DFT results

AlGaAs2 [Ima2] | MACE-MPA-0 (machine-learned potential) | energy of formation -0.4 eV per atom